Formula & Symmetry & System & Theory & Remark & Result \\
\hline
Zr3SiO8 & I-42m & neutral Zr vacancy (8-fold site), 24-atom cell & optB86b-vdW & doubtful & total magnetization of the cell 0.401 μB; maximum site-projected spin moment 0.162 μB \\
K$_{4}$GaBr$_{5}$ & I4 & neutral Br vacancy (6-fold site), 30 atoms per supercell & PBEsol & - & total magnetization of the cell 1 μB; maximum site-projected spin moment 0.209 μB \\
LiMnSb & P4/nmm & Sb-site Sn, 1/8 substitution & HSE06 & doubtful & total magnetization of the cell 0.000 μB; maximum site-projected spin moment 4.361 μB \\
scheelite-type calcium molybdenum oxide & I4$_{1}$/a & Ca-site Rh, 1/8 substitution & PBEsol & - & total magnetization of the cell 3 μB; maximum site-projected spin moment 2.162 μB \\
Cs$_{2}$TeCl$_{4}$Br$_{2}$ & I4/mmm & neutral Br vacancy, 36 atoms per supercell & r2SCAN+D4 & - & total magnetization of the cell 1 μB; maximum site-projected spin moment 0.332 μB \\
CaAg2S2 & P-3m1 & Hg substituting for Ag, 1 in 18 & r2SCAN+D3(BJ) & - & total magnetization of the cell 0.926 μB; maximum site-projected spin moment 0.192 μB \\
RaSrS2 & R-3m & As substituting for S, 1 in 14 & MVS & - & total magnetization of the cell 0.990 μB; maximum site-projected spin moment 0.354 μB \\
manganese(IV) chloride (MnCl$_{4}$) & P2/c & neutral Cl vacancy (1-fold site), 30 atoms per supercell & r2SCAN & - & total magnetization of the cell 19 μB; maximum site-projected spin moment 3.604 μB \\
BaPdCl$_{4}$ & Pbcn & Pd-site Cu, 1/4 substitution & r2SCAN & - & total magnetization of the cell 1 μB; maximum site-projected spin moment 0.557 μB \\
InSiTe$_{3}$ & P$\bar{3}$1m & Te-site Rh, 1/18 substitution & MGGAC & - & total magnetization of the cell 0.994 μB; maximum site-projected spin moment 0.682 μB \\
Y$_{2}$ZnMnO$_{6}$ & C2/m & neutral Zn vacancy, 40 atoms per supercell & r2SCAN & - & total magnetization of the cell 10 μB; maximum site-projected spin moment 2.485 μB \\
wolframite-type magnesium tungsten oxide & P2/c & Mg-site Na, 1/4 substitution & r2SCAN & - & total magnetization of the cell 1 μB; maximum site-projected spin moment 0.412 μB \\
Ba$_{2}$ZrRhO$_{6}$ & Fm$\bar{3}$m & Zr-site Hf, 1/4 substitution & HSE06 & doubtful & total magnetization of the cell 2 μB; maximum site-projected spin moment 0.688 μB \\
Mg$_{2}$TeO$_{5}$ & C2/c & neutral antisite Mg on the Te sublattice, 48 atoms per supercell & TM & - & total magnetization of the cell 4 μB; maximum site-projected spin moment 0.687 μB \\
Ni13Al3 & Amm2 & Pb substituting for Al (next to 2 Al and 10 Ni), 1 in 6 & PBEsol & doubtful & total magnetization of the cell 3.285 μB \\
Ba$_{6}$Os$_{2}$N$_{6}$O & R$\bar{3}$ & neutral Li interstitial, 30 atoms per supercell & HSE06 & - & total magnetization of the cell 1.003 μB; maximum site-projected spin moment 0.409 μB \\
Ti$_{2}$SnO$_{6}$ & P$\bar{3}$1m & Ti-site In, 1/6 substitution & PBEsol & doubtful: the k-mesh, or the interpolation on it, may be too coarse & total magnetization of the cell 0.927 μB; maximum site-projected spin moment 0.072 μB \\
Ca3Cu2Zn2P4 & P-3m1 & Ge substituting for P (3-fold site), 1 in 12 & r2SCAN+D3(BJ)-ATM & doubtful & total magnetization of the cell 0.241 μB; maximum site-projected spin moment 0.024 μB \\
wurtz-stannite Ag$_{2}$CdGeS$_{4}$ & - & Ag-site Mo, 1/8 substitution & r2SCAN+D3(BJ) & - & total magnetization of the cell 1 μB; maximum site-projected spin moment 0.566 μB \\
scheelite-type hafnium germanate & - & Hf-site Cu, 1/8 substitution & HLE17 & - & total magnetization of the cell 3 μB; maximum site-projected spin moment 0.766 μB \\
monoclinic yttrium orthoniobate & - & Nb-site Hf, 1/4 substitution & PBEsol & doubtful: the moment doesn't fit the electron count, so bands are partly filled on this k-mesh & total magnetization of the cell 0.889 μB; maximum site-projected spin moment 0.177 μB \\
K$_{3}$Ta$_{2}$BiO$_{9}$ & P$\bar{3}$m1 & Ta-site Hf, 1/4 substitution & optB88-vdW & doubtful & total magnetization of the cell 0.211 μB; maximum site-projected spin moment 0.025 μB \\
SrCuNiF$_{6}$ & C2 & neutral Cu interstitial, 27 atoms per supercell & TASK & - & total magnetization of the cell 8 μB; maximum site-projected spin moment 1.785 μB \\
NaMgSb & P4/nmm & Na-site Cd, dopant: Cd, 6.25% & HSE06 & doubtful & total magnetization of the cell 1 μB \\